RPBE//rev-vdW-DF2 predicts that dissociation of adsorbed cyclo[CH$_{2}$CH$_{2}$CH$_{2}$CH$_{2}$CH] into adsorbed cyclo[CH$_{2}$CH$_{2}$CH$_{2}$CHCH] and adsorbed H on the Si/Ti-terminated C54-TiSi$_{2}$(131) slab (axis convention a < b < c) has an intrinsic activation energy of the surface step, from the adsorbed reactant of 0.55 eV.
harmonic transition-state theory on RPBE//rev-vdW-DF2 gives MoO$_{2}$Br$_{2}$* → MoO$_{2}$Br* + Br* on Mo(321) precovered with 6.3 Br/nm² (1.11 nm² of surface per periodic cell) (remark: the saddle has no imaginary mode on a rigid slab; the layer rearranges into a higher form than its reference, and a lower one may exist; may be too fast, as any rise to the separated fragments isn't counted) a log10 of the probability of reaction per impinging gas molecule at 300 °C, provided the layer does not block it of -3.0.
r²SCAN+rVV10 predicts that the band of the antisymmetric deformation of CH3 bonded to N (mixed with the umbrella of CH3 bonded to N; the higher in wavenumber of 2 such; 2 modes per cell) at the reacting site after the step SiMe3(NMe2) → SiMe3* + NMe2* on adsorbate-free monoclinic ZrO$_{2}$($\bar{1}$11) (cell covering 1.3 square nanometres) (remark: such values missed their lab check in r2SCAN+rVV10; the product may have lower forms) has a harmonic wavenumber of the lowest mode in the band of 1509 cm^-1, a highest harmonic frequency in the band of 1543 cm^-1, a harmonic vibrational frequency for an electric field normal to the surface of 1534 cm^-1 and an infrared absorption wavenumber (harmonic approx., in-plane field) of 1528 cm^-1.
DD-RSH-CAM gives Re$_{Te}$ in alpha-tellurium dioxide (space group P4$_{1}$2$_{1}$2, No. 92) (remark: this charge state isn't settled) a closest rhenium–oxygen distance, charge state 0 of 1.84 Å, a Re displacement from the ideal lattice site, charge state 0 of 0.22 Å, a closest rhenium–oxygen distance, charge state -3 of 1.69 Å and a Re displacement from the ideal lattice site, charge state -3 of 0.58 Å.